Simulation summary

compound  symmetry  system  functional  remark  result  experimental value
rhombohedral Zn₃Ga₂Se₆  R3  point defect In_Zn, 1 of 9 replaced  TM  doubtful: it includes the strain energy of another functional's geometry  substitution energy 1.47 eV  -
orthorhombic Sc₂Se₃ (0 1 0) surface  Fddd  slab thickness = 8.0 Å  HISS  -  ionization energy 6.12 eV  -
Sc2CoSnO6  R3  neutral Sc-on-Co antisite, 40-atom cell, from the pure elements  DFT (r2SCAN)  -  E_form -5.12 eV  -
monoclinic Rh₈PbGe₅Si₂  Pm  far configuration  LAK  -  density of states N(E) averaged over approximately EF ± 0.4 eV 0.424 states/eV per atom  -
monoclinic RuBiAs (0 1 0) surface  P2₁/c  slab thickness = 9.7 Å  vdW-DF2  -  density of states N(E) averaged over approximately EF ± 0.2 eV 0.501 states/eV per atom  -
rhombohedral Y₂Pd₄Sn (101̄1) surface  R3̄m  slab thickness = 3.9 Å  DFT (r2SCAN)  -  electron work function 3.93 eV  -
monoclinic Pt₂S₂SeTe  P2/m  point defect V_Te⁰, 24-atom simulation cell  r2SCAN+rVV10  -  mean outward displacement of first-shell atoms from the defect site 0.018 Å; maximum atomic displacement in the host lattice 0.062 Å  -
Li2O  P42/mnm  (001) surface, 18.4 Å film  rev-vdW-DF2  -  ionization energy 5.14 eV  -
α-quartz SiO₂ (0001) surface  P3₂21  slab thickness = 5.5 Å  r2SCAN+rVV10  -  E_vac − E_CBM 4.41 eV  SiO2 (phase not stated): electron affinity = 0.9 eV
Al  I4/mmm  (110) surface, 16.0 Å film  EAM (force field)  doubtful  specific surface energy 0.95 J m-2  Al (Fm-3m): mean surface energy = 0.98 J/m²
monoclinic Cs₂H₄AsPO₈  C2  -  MGGAC  doubtful  hole effective mass mh* harmonically averaged over directions 6.545 mₑ  -
TaPd9Ga2  P4/mmm  neutral Ta vacancy, 48-atom cell, from the pure elements  r2SCAN+SOC  doubtful: it includes the strain energy of another functional's geometry  E_form 3.32 eV  -
Cd3S2Te  Fdd2  -  HISS+SOC  -  calculated lowest direct bandgap 1.890 eV  -
USi3  Pm-3m  -  r2SCAN+SOC  -  density of states N(E) averaged over approximately EF ± 0.4 eV 0.802 states/eV per atom  -
tetragonal Sc₅ZrIn₄  P4/mmm  -  DFT-PBEsol  without LO-TO splitting  highest optical phonon frequency at Γ 218 cm^-1  -
La₆AlSb₂  -  film with its surfaces parallel to the (101̄0) planes, thickness t ≈ 7 Å (ordered-cell indices), Y substitution at the outermost La sites  DFT-PBEsol  -  calculated band gap Eg 0.00 eV  -
monoclinic Zn₂ZrF₈ (1 0 0) surface  C2/m  slab thickness = 9.4 Å  DFT-PBEsol  -  ionization energy 8.20 eV  -
tetragonal ordered Ta₀.₅Nb₀.₅Cr₂  I4̄m2  -  AM05  -  density of states N(E) averaged over approximately EF ± 0.4 eV 1.091 states/eV per atom  -
hexagonal CaIn₂ (112̄0) surface  P6₃/mmc  slab thickness = 7.3 Å  DFT-PBEsol  doubtful: the cells may differ in a second way, such as a distortion that only some of them made, so their differences needn't come from the stated change  specific surface energy 0.82 J m-2  -
monoclinic SrPd₂Zn  C2/m  point defect V_Pd⁰, 36-atom simulation cell  hybrid DFT (HSE06)  -  density of states N(E) averaged over approximately EF ± 0.4 eV 0.285 states/eV per atom  -
monoclinic ordered Mg₂.₅Zn₀.₅In  C2/m  point defect Zn_In⁰, 32-atom simulation cell  DFT (LDA)  -  density of states N(E) averaged over approximately EF ± 0.4 eV 0.388 states/eV per atom  -
orthorhombic MgPd₇Te₂  Fmmm  -  DFT (r2SCAN)  -  lattice parameter along the a axis 5.672 Å; lattice constant b 5.675 Å; unit-cell edge length c 22.21 Å  -
tetragonal Cu₃BiSe₄  I4̄2m  point defect Sn_Bi, 1 of 4 replaced  DFT-PBEsol  -  density of states N(E) averaged over approximately EF ± 0.4 eV 0.519 states/eV per atom  -
tetragonal ScZrTiAl  P4/nmm  point defect Zr_Al⁰, 32-atom supercell, referenced to the pure elements  DFT-PBEsol  -  E_form 1.68 eV  -
orthorhombic TiTaMo₄ (1 0 0) surface  Cmmm  slab thickness = 6.7 Å  r2SCAN+SOC  -  electron work function 4.62 eV  -
orthorhombic NiPt₃Ge₂  Pmc2₁  -  SOGGA  doubtful: it relaxed to a cell whose proportions differ from the given one's by over 8%  density of states N(E) averaged over approximately EF ± 0.4 eV 0.432 states/eV per atom  -
tetragonal Ba₂HfO₄ (0 0 1) surface  I4/mmm  slab thickness = 6.7 Å  DFT-PBEsol  doubtful  calculated band gap Eg 2.60 eV  -
tetragonal YSc₂Ir₃ (1 1 0) surface  P4/mmm  slab thickness = 4.6 Å  DFT (r2SCAN)  -  mean nearest-neighbor separation 2.685 Å; z_max − z_min of the slab's atomic positions 2.593 Å; shortest interatomic distance 2.636 Å  -
trigonal NbMo₂ (101̄0) surface  P3̄m1  slab thickness = 7.8 Å  DFT (r2SCAN)  -  density of states N(E) averaged over approximately EF ± 0.2 eV 0.814 states/eV per atom  -
monoclinic CrMnSe₄  P2/m  2D sheet, number of layers: 1  hybrid DFT (HSE06)  -  calculated band gap Eg 0.00 eV  -
tetragonal Ta₃Nb₄Fe  P4/mmm  point defect V_Nb⁰ (8-fold site), 32-atom simulation cell  DFT (r2SCAN)  -  mean outward displacement of first-shell atoms from the defect site -0.037 Å; maximum atomic displacement in the host lattice 0.051 Å  -
tetragonal Y₄CS₃  I4/mmm  -  DFT-PBEsol  -  density of states N(E) averaged over approximately EF ± 0.4 eV 0.290 states/eV per atom  -